DFT results

Task: estimate the r2SCAN+rVV10 result for a bilayer of PtSSe (S-Pt-Se from the bottom) on H-MoTe2 in AbA AbC stacking (atomic planes listed from the bottom, A/B/C for anions, layers strained to share one in-plane unit cell) (remark: not checked against measurements).
Answer: energy relative to AbA BcA stacking 110.11 meV per unit cell, interlayer spacing between the facing atomic planes 3.963 Å and electrostatic potential step (vacuum above minus below) 581.2 mV

Q: What does rev-vdW-DF2 in Quantum ESPRESSO on VASP's geometries give for a parallel bilayer of HfS2 on H-MoTe2 midway between AbA BcA and AbA CaB stacking (atomic planes listed from the bottom, A/B/C for anions, layers strained to share one in-plane unit cell) (remark: not checked against measurements; rough, as the gap is nearly or fully closed; sensitive to the choice of valence shells)?
A: The energy relative to AbA BcA stacking is 27.09 meV per unit cell.

Task: estimate the r2SCAN+rVV10 result for a parallel bilayer of MgCl2 on H-MoTe2 with its upper layer shifted 5/12 of the cell's long diagonal from AbA AbC stacking (sites lettered from the bottom, anions in capitals, strained to a common lattice, AbA BcA is at 1/3) (remark: not checked against measurements).
Answer: energy relative to AbA BcA stacking 6.52 meV per unit cell, interlayer spacing between the facing atomic planes 3.511 Å and electrostatic potential step (vacuum above minus below) 153.3 mV